With HSE06 on r2SCAN geometries, we obtain for an O atom (bonded to 3 In; 3.41 Å from the defect) at an O vacancy holding one H (charge -1; as H on metal; the missing O was bonded to 2 In and 1 Ga; nearest metals Ga at 1.9 Å, In at 2.0 Å, In at 2.2 Å, Zn at 3.3 Å and Zn at 3.4 Å) in low-density non-crystalline InGaZnO₄ (mass density 4.75 g/cm³) (remark: such values missed their lab check; a learned potential made the glass; the structure isn't a minimum in HSE06; metals trap two of the electrons, and in HSE06 such forms are almost never as stable as charge +1) an oxygen-17 quadrupolar coupling C_Q of 5.38 MHz.

With LAK on r2SCAN geometries, we obtain for an O atom (bonded to 2 In and 1 Ga at 1.83 to 2.25 Å) in amorphous In-Ga-O with In:Ga = 1:1 (quenched structure 3, no defects) (remark: such values missed their lab check; a learned potential made the glass) an oxygen-17 quadrupolar coupling C_Q of 4.17 MHz.

Calculations on an O atom (neighbours Ga at 1.90 Å (which has 4 O), In at 2.06 Å (4 O), In at 2.14 Å (6 O); 2.94 Å from the defect) at an O vacancy holding one H (charge +1; as H on metal; the missing O was bonded to 1 In, 1 Ga and 1 Zn; nearest metals Ga at 1.8 Å, In at 2.3 Å, Zn at 2.6 Å, Ga at 3.3 Å and Zn at 3.5 Å) in a-InGaZnO (In:Ga:Zn = 2:1:1) with LAK on r2SCAN geometries (remark: such values missed their lab check; a learned potential made the glass) yield an oxygen-17 quadrupolar coupling C_Q of 4.62 MHz and an asymmetry ηQ of the quadrupole coupling tensor of 0.69.

Calculations on an O atom (bonded to 1 In and 3 Zn at 1.91 to 2.29 Å) in a-InGaZnO (In:Ga:Zn = 5:1:6) (quenched structure 2, no defects) with r²SCAN (remark: such values missed their lab check; a learned potential made the glass) yield an oxygen-17 quadrupolar coupling C_Q of 3.53 MHz and an asymmetry ηQ of the quadrupole coupling tensor of 0.80.

With r2SCAN with semicore states, we obtain for an O atom (bonded to 3 Ga at 1.86 to 1.94 Å) (the highest in coupling of 3 such) in Ga₂O₃ in the amorphous state (quenched structure 2, no defects) (remark: such values missed their lab check; a learned potential made the glass) an oxygen-17 quadrupolar coupling C_Q of 5.79 MHz.

With r2SCAN with semicore states, we obtain for an O atom (bonded to 2 Ga and 1 Zn at 1.86 to 1.92 Å) in amorphous In-Ga-Zn oxide (In:Ga:Zn = 1:1:2) (defect-free, quenched sample 4) (remark: such values missed their lab check; a learned potential made the glass) an oxygen-17 quadrupolar coupling C_Q of 3.57 MHz.

Calculations on an O atom (bonded to 1 Ga and 3 Zn; 2.99 Å from the defect) at an O vacancy holding two H (charge 0; as two H on metals; the missing O was bonded to 1 Ga and 3 Zn; nearest metals Ga at 1.9 Å, Zn at 2.0 Å, Zn at 2.0 Å, Zn at 2.3 Å and Ga at 3.4 Å) in amorphous In-Ga-Zn oxide (In:Ga:Zn = 1:3:6) with r²SCAN (remark: such values missed their lab check; a learned potential made the glass) yield an oxygen-17 quadrupolar coupling C_Q of -2.81 MHz and an asymmetry ηQ of the quadrupole coupling tensor of 0.16.

With r²SCAN, we obtain for an O atom (bonded to 1 In, 1 Ga and 1 Zn; 3.29 Å from the defect) at an O vacancy (charge 0; the missing O was bonded to 3 In; nearest metals In at 1.3 Å, In at 1.9 Å, In at 2.6 Å, In at 3.6 Å and Zn at 3.8 Å) in a-InGaZnO (In:Ga:Zn = 3:1:2) (remark: such values missed their lab check; a learned potential made the glass; the sign means little, as η is near 1) an oxygen-17 quadrupolar coupling C_Q of -3.20 MHz and an asymmetry ηQ of the quadrupole coupling tensor of 0.91.

With r²SCAN, we obtain for an O atom (bonded to 4 In; 3.24 Å from the defect) at an O vacancy (charge +2; the missing O was bonded to 3 In and 1 Ga; nearest metals In at 2.4 Å, In at 2.4 Å, In at 2.7 Å, Ga at 3.0 Å and Ga at 3.5 Å) in amorphous In-Ga oxide (In:Ga = 3:1) (remark: such values missed their lab check; a learned potential made the glass; includes a lasting rearrangement of the glass) an oxygen-17 quadrupolar coupling C_Q of -2.05 MHz and an asymmetry ηQ of the quadrupole coupling tensor of 0.53.

Calculations on an O atom (bonded to 3 In and 1 Zn; 3.27 Å from the defect) at an O vacancy holding one H (charge +1; as H on metal; the missing O was bonded to 3 In; nearest metals In at 2.1 Å, In at 2.3 Å, In at 2.4 Å, In at 2.9 Å and Zn at 3.2 Å) in amorphous In-Ga-Zn oxide (In:Ga:Zn = 10:1:1) with LAK on r2SCAN geometries (remark: such values missed their lab check; a learned potential made the glass) yield an oxygen-17 quadrupolar coupling C_Q of -2.80 MHz.

Calculations on an O atom (bonded to 4 In at 2.10 to 2.21 Å) (the higher in coupling of 2 such) in In₂O₃ in the amorphous state (quenched structure 4, no defects) with r2SCAN with semicore states (remark: such values missed their lab check; a learned potential made the glass) yield an oxygen-17 quadrupolar coupling C_Q of -1.21 MHz.

Calculations on an O atom (bonded to 4 Zn; 3.37 Å from the defect) at an O vacancy holding one H (charge -1; as H on metal; the missing O was bonded to 1 In, 1 Ga and 1 Zn; nearest metals Zn at 1.8 Å, In at 1.8 Å, In at 2.8 Å, In at 2.9 Å and Ga at 3.1 Å) in a-InGaZnO (In:Ga:Zn = 4:2:3) with HSE06 on r2SCAN geometries (remark: such values missed their lab check; a learned potential made the glass; metals trap two of the electrons, and in HSE06 such forms are almost never as stable as charge +1) yield an oxygen-17 quadrupolar coupling C_Q of -3.15 MHz.

With r²SCAN, we obtain for an O atom (bonded to 1 In, 1 Ga and 2 Zn; 2.74 Å from the defect) at interstitial H (charge -1; as H on metal; nearest metals In at 1.9 Å, In at 1.9 Å, Ga at 2.7 Å, Zn at 3.0 Å and Zn at 3.0 Å) in a-InGaZnO (In:Ga:Zn = 3:1:1) (remark: such values missed their lab check; a learned potential made the glass; usually not the lowest form at this charge; includes a lasting rearrangement of the glass) an oxygen-17 quadrupolar coupling C_Q of -2.35 MHz and an asymmetry ηQ of the quadrupole coupling tensor of 0.74.

Calculations on an O atom (bonded to 2 In and 2 Zn; 3.96 Å from the defect) at an O vacancy (charge 0; the missing O was bonded to 1 In, 2 Ga and 1 Zn; nearest metals Ga at 1.6 Å, In at 1.7 Å, Ga at 2.5 Å, Zn at 2.6 Å and In at 3.8 Å) in amorphous In-Ga-Zn oxide (In:Ga:Zn = 1:2:1) with r²SCAN (remark: such values missed their lab check; a learned potential made the glass) yield an oxygen-17 quadrupolar coupling C_Q of -2.09 MHz and an asymmetry ηQ of the quadrupole coupling tensor of 0.61.

Calculations on an O atom (bonded to 1 In and 2 Zn; 1.71 Å from the defect) at interstitial H (charge -1; as a hydroxyl; nearest metals In at 2.6 Å, Zn at 2.7 Å, In at 2.7 Å, In at 2.7 Å and Zn at 2.8 Å) in amorphous In-Zn-O with In:Zn = 2:1 with LAK on r2SCAN geometries (remark: such values missed their lab check; a learned potential made the glass; it may ionize in a larger cell; metals trap two of the electrons, and in HSE06 such forms are almost never as stable as charge +1) yield an oxygen-17 quadrupolar coupling C_Q of 3.45 MHz.

With HSE06 on r2SCAN geometries, we obtain for an O atom (bonded to 3 In; 3.94 Å from the defect) at an O vacancy holding two H (charge 0; as two H on metals; the missing O was bonded to 2 In and 1 Zn; nearest metals In at 2.1 Å, In at 2.1 Å, Zn at 2.2 Å, In at 3.2 Å and Zn at 3.2 Å) in a-InGaZnO (In:Ga:Zn = 5:1:3) (remark: such values missed their lab check; a learned potential made the glass) an oxygen-17 quadrupolar coupling C_Q of 2.53 MHz.